First-principles data

According to r²SCAN, Ba3GeO (Pnma, no. 62) (strained +3.6% in shear between [001] and [100]) has an E_strained − E_unstrained of 2.845 meV/atom and a shearing stress of 0.815 GPa.
At the GGA-PBEsol level, Sc4SiGeO10 (I-4m2) (+4.5% shear strain between [110] and [001]) shows an E_strained − E_unstrained of 6.720 meV/atom and a shearing stress of 3.753 GPa.